Simulation summary

Q: What does transition-state theory on ωB97M-V//PBE0-D3(BJ) with Lindemann falloff give for the gas-phase reaction Si2H6 → SiH3SiH + H2 (remark: this method missed its lab check on main-group rates; the saddle lies below the separated products)?
A: The log10 of the rate constant in s⁻¹ at 300 °C in 100 Pa of N2 is -5.0.

Q: What does r²SCAN-D4/SMD//B3LYP-D4 with no outer waters give for the aqueous conversion of [Ga(C3H5NO2S)(H2O)3]⁺ (octahedral, singlet, ligand bound by 1 amine N, 1 carboxyl O and 1 thiol S) to [Ga(C3H6NO2S)(OH)(H2O)3]⁺ (octahedral, singlet, ligand bound by 1 amine N and 1 carboxyl O, protonated at thiol S) (balanced by liquid water; ligand, in any protonation state: L-cysteinate) (remark: not checked against measurements)?
A: The standard ΔG at 25 °C is 6.5 kJ/mol.

Task: estimate the r²SCAN ΔSCF on r²SCAN+rVV10 geometries result for a surface Si atom (bonded to O and 2 C, and to O of the adsorbate; 1.3 Å below the adsorbate-free surface's top heavy atom) beside reacted MeCHO (turned into C3H7O (with CH3 from the slab, on Si)) on TMS-functionalized α-cristobalite SiO2(101) with 2.4 O-TMS and 2.4 OH per nm² (surface concentration Γ = 0.61 nm⁻²) (remark: its lab check passed, but had no case like this; one of several forms of this termination; other products may be lower).
Answer: Si 2p3/2 core-level binding energy (CLBE, from the surface's pre-adsorption vacuum level, aligned to one measured peak) 106.54 eV, Si 2p3/2 core-level shift with respect to the substrate line -1.31 eV, Si 2p3/2 initial-state shift vs. the substrate line -1.12 eV and screening component of the substrate-referenced silicon 2p3/2 binding-energy shift -0.19 eV

Task: estimate the rev-vdW-DF2//r²SCAN+rVV10 result for the reaction CHO2* → H* + CO2 at a full inhibitor layer of HCOOH (bound by HCOOH → CHO2* + ½ H2; 6.7 per nm²) on clean copper (111) surface (1.48 nm² periodic slab model) (remark: r2SCAN+rVV10 missed its lab check on layers' densities and losses; a higher saddle may lie on the way; other bonds change too).
Answer: Ea 0.86 eV

Task: estimate the HSE06 result for oxygen vacancy (V_O) close to the interface between amorphous ZrO2 and amorphous Al2O3 (at a depth of 0.1 Å in amorphous Al2O3 from interface 1, with 1 Al and 2 Zr nearest neighbors) (remark: one site in one model).
Answer: net spin magnetic moment in charge state -1 1 μ_B, minimum Zr–Zr distance across the vacancy (q = -1) 3.00 Å and peak single-atom spin from Hirshfeld population analysis, on Zr, in the -1 charge state 0.44 μ_B

Q: What does rev-vdW-DF2 give for surface-bound CH2CC on silicon-terminated TaSi2(10-12)?
A: The closest C(ads)–Si(surf) contact is 1.89 Å, the closest C(ads)–Ta(surf) contact is 2.29 Å, the closest H(ads)–Ta(surf) contact is 2.19 Å, the longest C–C bond in the adsorbed species is 1.45 Å and the maximum C-H bond length within the adsorbate is 1.13 Å.

Q: What does HSE06-D3(BJ)//r²SCAN+rVV10 give for the etch step (*N)3Si(NH2) + HCl(g) → (*N)3SiCl + NH3(g) (HCl replacing NH2) on a-Si3N4 with 4.3 NH2/nm² and 4.3 NH/nm² (reaction site: Si, initial bonds to N: 1.72, 1.75, 1.77 and 1.77 Å, bond broken: 1.72 Å, cell area: 1.16 nm²) (remark: one patch of a glass that a learned potential made; one site of one small amorphous model; the surface is metastable, as it has a lower form)?
A: The computed HOMO–LUMO gap of the thin slab before the step, including surface states is 4.34 eV, the vacuum-referenced highest occupied eigenvalue of the slab prior to the step is -5.17 eV and the energy of the lowest unoccupied state of the initial slab, referenced to vacuum is -0.83 eV.

Q: What does r²SCAN+rVV10 give for the etch step (*Si)2(*SiH)Si(OH) + HF(g) + H2O(g) → (*Si)(*SiH)SiF(OH) + *SiH + H2O(g) (HF breaking the Si-Si back bond, with H2O as the proton's relay) on half-OH, half-H terminated Si(100)-(2×1) surface (one of each per dimer, every OH on the same side of the row) (in-plane supercell area: 1.18 nm2)?
A: The interatomic Si-F distance in the activated complex (bond made by the reaction) is 1.69 Å, the interatomic O-H distance in the activated complex (bond made by the reaction) is 1.02 Å, the interatomic Si-H distance in the activated complex (bond made by the reaction) is 2.20 Å, the interatomic F-H distance in the activated complex (bond cleaved by the reaction) is 1.46 Å, the interatomic O-H distance in the activated complex (bond cleaved by the reaction) is 1.02 Å and the Si–Si distance at the saddle point, bond broken by the reaction is 3.13 Å.

Task: estimate the ωB97M-V//ωB97X-D3(BJ) result for MoSF⁺ → MoF⁺ + S (gas phase) (remark: not checked against measurements; unsure, as CCSD(T) disagrees).
Answer: energy of dissociation at 0 K 3.87 eV

Task: estimate the HSE06 on r²SCAN geometries result for an O atom (bonded to 2 Ga and 1 Zn at 1.79 to 2.34 Å) in amorphous In-Ga-Zn oxide (In:Ga:Zn = 1:3:6) (defect-free, quenched sample 2) (remark: such values missed their lab check; a learned potential made the glass).
Answer: ¹⁷O C_Q 4.93 MHz

Q: What does harmonic transition-state theory on rev-vdW-DF2 give for the C2H6* ⟶ C2H5* + H* dissociation on the mixed Ru/Si-terminated (110) facet of RuSi (CsCl type) (remark: this method missed its lab check on barriers)?
A: The log10 of the forward rate coefficient in s⁻¹ at 200 °C is 2.2, the log10 of the forward rate coefficient in s⁻¹ at 300 °C is 3.8, the log10 of the forward rate coefficient in s⁻¹ at 400 °C is 5.0, the log10(k_rev/s⁻¹) at 300 °C, per site at unit coverages is 8.8 and the log10 of the reaction probability per gas-surface collision at 300 °C is -8.4.

Q: What does r²SCAN+rVV10 give for an antipolar o-Hf0.5Zr0.5O2 (001) film (Pbca, freestanding, 6 cation layers thick) (uncapped, strained -3% along both in-plane axes, Hf and Zr each occupying every other cation plane, face indexed on a 10.0 × 5.2 × 5.1 Å lattice) (remark: not checked against measurements)?
A: The mean effective coordination number CN_eff for cation plane 1 from the top surface and its counterpart from the bottom surface is 5.1, the mean effective coordination number CN_eff for cation plane 2 from the top surface and its counterpart from the bottom surface is 6.7 and the mean effective coordination number CN_eff for cation plane 3 from the top surface and its counterpart from the bottom surface is 6.8.